First-principles data

DFT-HSE06 run on V3PdCu (110) surface [I4mm, #107], 8.5 Å film finished: density of states within about 0.2 eV of the Fermi level = 0.604 states/eV per atom
HISS run on BaV2CoO8 (11-20) surface [P-3, #147], 7.7 Å film finished: net magnetic moment = 0.2 μB per atom
rVV10 run on vanadium ditelluride [P-6m2, #187], neutral v_Te center (site 1 of 4), 36-atom cell finished: mean outward shift of the defect site's first shell of neighbours = 0.469 Å, largest shift of a host atom = 1.691 Å
DFT (LDA) run on WCuAl (0001) surface [P3112, #151], 8.5 Å film (remark: doubtful: it includes the strain energy of another functional's geometry) finished: surface energy = 2.1 J/m²
DFT-r2SCAN run on Ti2Rh (110) surface [I4/mmm, #139], 8.6 Å film finished: calculated band gap = 0.0 eV [lab value: bulk Ti2Rh (phase not stated): band gap = 0 eV (a metal, no gap)]
HISS run on B2 LiTl (110) surface, 21.7 Å film finished: calculated band gap = 0.0 eV
DFT-HSE06 run on ScTl5S4 [C2/m, #12], sheet, 2 layers (remark: doubtful: the cells may differ in a second way, such as a distortion that only some of them made, so their differences needn't come from the stated change) finished: ionization potential = 4.7 eV
DFT-PBEsol run on Sn3GeSi10 [Cm, #8], Bi_Si center (site 9 of 10), 1 in 50 finished: substitution energy = 1.3 eV
DFT-HSE06 run on Y4RuNi3 (110) surface [P4/mmm, #123], 7.1 Å film finished: density of states within about 0.2 eV of the Fermi level = 0.660 states/eV per atom
DFT-PBEsol run on Sc4TaS2 [Cmcm, #63] finished: volume = 20 Å³ per atom
DFT-r2SCAN run on Zn2CdTe3 [Cmc21], neutral Zn vacancy, 36-atom cell finished: mean outward shift of the defect site's first shell of neighbours = -0.123 Å, largest shift of a host atom = 0.169 Å
HISS run on Ni4Au2Cu3 [C2/m, #12] finished: density of states within about 0.4 eV of the Fermi level = 0.235 states/eV per atom, spin polarisation near the Fermi level = -13.29 %, largest spin moment on one atom = 0.964 μB